the first transition state in the aqueous cleavage of the B-O bond of BF2-OSi(OH)3 (a cluster model of borosilicate glass) by HF with H3PO4 (3 further explicit waters, etchant at 1 mol/L, its parts already together, associative path; at this point: B-F forms and 2 H transfers) was studied in B3LYP-D4/C-PCM, where its B–O(leaving group) distance equals 1.351 Å, its imaginary frequency magnitude equals 150 cm^-1, its B···F distance for the bond being formed equals 2.049 Å and its angle between the incoming and leaving groups at the reaction center equals 101 °.